DD-r2SCAN run on diamond cubic Si, gallium on a lattice site neighboring gallium on a lattice site, in its lowest form at each charge finished: V_rel (q = 0) = 8.7 Å^3, rate of change of formation energy with (001) in-plane biaxial tensile strain at charge 0 = -68 meV/%, rate of change of the formation energy with uniaxial-stress tensile strain along [110], q = 0, lowest value over orientations = -72 meV/%, highest slope of formation energy vs. tensile strain among defect orientations, uniaxial stress along [110], charge 0 = 8 meV/%
DFT-HSE06 run on 3C-SiC (space group F-43m), Fe on Si's site, in its lowest form at each charge (remark: not checked against measurements) finished: relaxation volume for q = -1, EF at the VBM = 4.7 Å^3, relaxation volume in charge state -1 with the Fermi level at the conduction band minimum = 5.1 Å^3, formation energy shift per percent of tensile biaxial (001) strain, q = -1, at EF = EV = -90 meV/%, dE^f/dε under [110] uniaxial tension, charge state -1, EF = EV = -48 meV/%